First-principles data

## ordered Al0.375In0.625P in C2/m, No. 12
PET-OMat-S (machine-learned potential) results
remark: doubtful: the cell and its end members may not have kept one structure
energy of mixing from AlP and InP in the P63/mmc structure: 49.71 meV/atom

## ordered Al0.25In0.75P in Cmce, No. 64
PBEsol results
remark: doubtful: the cell and its end members may not have kept one structure
energy of mixing from AlP and InP in the P63/mmc structure: 39.56 meV/atom